Computed values

| Compound | Space group | System | Method | Remark | Result |
|---|---|---|---|---|---|
| MnIr$_7$ | I4/mmm, tetragonal | vanadium replacing Mn, substituted fraction x = 1/4 | r2SCAN+rVV10 | - | electronic DOS in a window of about ±0.4 eV centered on the Fermi energy 0.809 states/eV per atom; degree of spin polarisation around E$_F$ 4.82 %; net μ$_{spin}$ per cell 4.142 Bohr magnetons; highest spin magnetic moment among all atomic sites 3.760 Bohr magnetons |
| RhIn$_5$ | Pmma, orthorhombic | Tl$_\text{In}$ defect (site 2 of 4), substituted fraction x = 1/20 | vdW-DF-cx | - | electronic DOS in a window of about ±0.4 eV centered on the Fermi energy 0.369 states/eV per atom |
| NbCuAl$_2$ | P4/mmm, tetragonal | Co$_\text{Cu}$ defect, substituted fraction x = 1/8 | HISS | - | electronic DOS in a window of about ±0.4 eV centered on the Fermi energy 0.200 states/eV per atom; degree of spin polarisation around E$_F$ -11.69 %; net μ$_{spin}$ per cell 2.966 Bohr magnetons; highest spin magnetic moment among all atomic sites 2.346 Bohr magnetons |
| ordered TiP$_{0.5}$Sb$_{0.5}$ | P6$_3$/mmc, hexagonal | - | HISS+SOC | - | electronic DOS in a window of about ±0.4 eV centered on the Fermi energy 0.282 states/eV per atom |
| Sc$_2$S | P4/nmm, tetragonal | neutral V$_\text{Sc}$ defect (5-fold site), 24-site supercell | HSE06 | - | electronic DOS in a window of about ±0.4 eV centered on the Fermi energy 0.504 states/eV per atom |
| BaAg$_3$Te$_3$ | R$\bar{3}$, rhombohedral | I$_\text{Te}$ defect, substituted fraction x = 1/12 | PBEsol | - | electronic DOS in a window of about ±0.4 eV centered on the Fermi energy 0.461 states/eV per atom |
| MoP | P3m1, trigonal | Pb$_\text{Mo}$ defect, substituted fraction x = 1/18 | LDA | - | electronic DOS in a window of about ±0.4 eV centered on the Fermi energy 0.449 states/eV per atom |
| ordered Ga$_{0.7}$Al$_{0.3}$ | P$\bar{1}$, triclinic | - | PBEsol | doubtful: the cell's symmetry or starting geometry may have kept it from a lower structure | electronic DOS in a window of about ±0.4 eV centered on the Fermi energy 0.391 states/eV per atom |